Simulation summary

anatase TiO2(001) hydroxylated to 4.7 terminal OH groups/nm², Cl atom (in Cl3Si; bonded to Si; one of 3 alike) of the adsorbed product of the step O-H* + SiCl4 → O-SiCl3* + HCl, at a coverage of 0.78/nm²
functional: HSE06 ΔSCF on r2SCAN+rVV10 geometries
remark: its lab check passed, but had no case like this; the real surface's full reconstruction is left out; the product may have lower forms
Cl 2p3/2 binding energy (referenced to the vacuum level of the adsorbate-free surface, calibrated to one measured line): 205.61 eV

H elimination from adsorbed SiHOCH3 to adsorbed SiOCH3 on Si-terminated ZrSi2(021) (lattice axes c < a < b)
functional: r2SCAN+rVV10//rev-vdW-DF2
remark: not checked against measurements
reaction energy with each species adsorbed separately: -0.69 eV

amorphous Ga-Zn-O with Ga:Zn = 2:1, O atom (bonded to 2 Ga and 1 Zn; 3.55 Å from the defect) at an O vacancy (charge +2; the missing O was bonded to 2 Ga and 1 Zn; nearest metals Ga at 1.9 Å, Ga at 2.1 Å, Zn at 2.5 Å, Ga at 3.4 Å and Ga at 3.5 Å)
functional: HSE06 on r2SCAN geometries
remark: such values missed their lab check; a learned potential made the glass; the sign means little, as η is near 1
¹⁷O quadrupole coupling constant (C_Q): -3.35 MHz

m-ZrO2, (Al_Zr + Al_Zr) complex, charge -1, spin 1/2, about C1 symmetry, nucleus: O with 1 Al at 1.92 Å and 1 Zr at 2.22 Å, with the most spin
functional: PBEsol on HSE06 geometries
remark: this charge is never the stable one
isotropic ¹⁷O hyperfine constant A_iso: -35.9 MHz
axial component of the ¹⁷O hyperfine tensor, (A∥ − A_iso)/2: -91.6 MHz
¹⁷O CQ: -9.56 MHz
Voronoi atomic spin population ρ: 0.612 electrons